Calculated properties

Formula & Case & Method & Remark & Result \\
\hline
β-Si$_3$N$_4$ & pair made of C substituting for Si and an interstitial H atom (C$_{Si}$–H$_{i}$), charge -1, atom: N with 2 Si at 1.62 Å, 1.8 Å from the defect & r2SCAN ΔSCF & such values missed their lab check & N 1s core-level shift relative to the same site in the perfect crystal -3.13 eV; N 1s core-level shift with respect to the site-averaged pristine bulk value -3.43 eV; initial-state N 1s binding-energy shift with respect to the corresponding site in the pristine crystal -2.98 eV; final-state relaxation contribution to the N 1s BE shift from the perfect-lattice value at the same site -0.15 eV \\
(101) face of alpha-cristobalite SiO$_2$ carrying 4.9 hydroxyls per square nanometre as single silanols & N atom (in C12H31MoN4; bonded to H, C and Mo; accepting an H bond from O) of the adsorbed product of the step O-H* + Mo(NtBu)2(NMe2)2 → O-Mo(NtBu)(NHtBu)(NMe2)2*, coverage 0.61 × 10¹⁴ cm⁻² & PBEsol ΔSCF on r2SCAN+rVV10 geometries & not checked against measurements; the product may have lower forms & core-level N 1s binding-energy shift (relative to N bonded to C and Mo in gaseous Mo(NtBu)2(NMe2)2) 0.83 eV \\
GaN & N antisite on the Ga site (N$_{Ga}$), charge 0, atom: N with 3 N at 1.55 Å, part of the defect & r2SCAN ΔSCF & such values missed their lab check & N 1s core-level binding energy shift from the defect-free crystal 3.68 eV; initial-state N 1s binding-energy shift with respect to the pristine crystal 3.43 eV; core-hole screening component of the nitrogen 1s XPS chemical shift vs. the defect-free crystal 0.25 eV \\
amorphous HfO2 with 6.7 F per nm² & N atom (bonded to 2 H and C, and to Hf of the surface) of intact adsorbed aniline, coverage 0.84 per nm² & HSE06 ΔSCF on r2SCAN+rVV10 geometries & not checked against measurements; one small patch, and a learned potential made the glass; the surface is metastable, as it has a lower form & shift in nitrogen 1s binding energy from that of nitrogen bonded to 2 H and C in gaseous aniline 1.36 eV \\
SiO$_2$-covered Si$_3$N$_4$ & N atom (bonded to 1 H at 1.01 Å and 2 Si at 1.71 to 1.75 Å; 5.1 Å from the defect's centre; 2.9 Å into the amorphous Si3N4 from the interface) at an N vacancy (charge 0; spin moment 1 μB; 5.8 Å into the amorphous Si3N4 from the interface) in a stack & r2SCAN ΔSCF on HSE06 geometries & atoms' shifts narrowly missed their lab check; one small model of the interface; the mean of any spin-split line; atoms move off their sites & N 1s chemical shift from the average binding energy in the bulk-like region of the amorphous Si$_3$N$_4$ in the absence of the defect 0.52 eV \\
(10-10) surface of AlN with one NH$_2$ group bound to each outermost aluminum atom and one hydrogen atom to each outermost nitrogen atom & N atom (in C3H9AlNO; bonded to 2 H and Al; accepting an H bond from N, donating an H bond to N) of the adsorbed product of the step N-AlMe(OiPr)* + NH3 → N-Al(NH2)(OiPr)* + CH4 (earlier: AlMe2(OiPr) monomer binds at N-H and loses Me as CH4), coverage 1.08 × 10¹⁴ cm⁻² & r2SCAN ΔSCF on r2SCAN+rVV10 geometries & not checked against measurements; the product may have lower forms & N 1s XPS peak shift in binding energy, referenced to N with 3 bonded H neighbours in NH$_3$ vapour -3.69 eV; N 1s CLS in the initial-state approximation, relative to N bonded to 3 H in an isolated NH$_3$ molecule -1.12 eV; screening term in ΔE$_B$(N 1s) relative to N bound to 3 H in NH$_3$(g) -2.57 eV \\
bare Ru(0001) & N atom (bonded to 2 N, and to Ru of the surface) of intact adsorbed benzotriazole, coverage 0.99 per nm² & RPBE ΔSCF on r2SCAN+rVV10 geometries & not checked against measurements & core-level N 1s binding-energy shift (relative to N bonded to 2 N in gaseous benzotriazole, after adding the adsorbate-free surface's work function) -1.91 eV \\
bare CoSi$_2$(111) slab whose topmost trilayer is Si–Co–Si & N atom (in C2H8NSi; bonded to 2 C and Si, and to Si of the surface) of reacted SiH3(NMe2) (split into C2H8NSi (on Co and Si) and H (on Co and Si)), coverage 0.91 × 10¹⁴ cm⁻² & RPBE ΔSCF on r2SCAN+rVV10 geometries & not checked against measurements; other products may be lower & core-level N 1s binding-energy shift (relative to N bonded to 2 C and Si in gaseous SiH3(NMe2), after adding the adsorbate-free surface's work function) 0.11 eV \\
Si$_3$N$_4$ on polar-face Al$_{0.25}$Ga$_{0.75}$N & N atom (bonded to 3 Ga at 1.86 to 1.87 Å; 5.6 Å from the defect's centre; 0.8 Å into the Al0.25Ga0.75N from the interface at the N face (000-1) of Al0.25Ga0.75N) at an N vacancy (charge -1; 1.4 Å into the amorphous Si3N4 from the interface at the N face (000-1) of Al0.25Ga0.75N) in a stack & HSE06 ΔSCF & atoms' shifts narrowly missed their lab check; one small model of the interface; not converged with the cell's size & ΔE$_B$(N 1s) with respect to the mean E$_B$ inside the Al$_{0.25}$Ga$_{0.75}$N without the defect -1.17 eV \\
clean (100) surface of TiN & N atom (bonded to 2 C and Hf) of intact adsorbed Hf(NMe2)4, coverage 0.86 × 10¹⁴ cm⁻² & PBEsol ΔSCF on r2SCAN+rVV10 geometries & not checked against measurements; the hole is probably overscreened in this small cell; a charge-transfer final state, so the main line may lie higher & N 1s XPS chemical shift vs. N bonded to 2 C and Hf in tetrakis(dimethylamido)hafnium vapor with the work function of the adsorbate-free surface added -1.26 eV \\
hexagonal BN & B antisite on the N site (B$_{N}$), at the measured lattice, charge 0, atom: N with 3 B at 1.43 to 1.47 Å, 2.6 Å from the defect & PBEsol ΔSCF on r2SCAN geometries & such values missed their lab check & N 1s core-level binding energy shift from the defect-free crystal -0.26 eV \\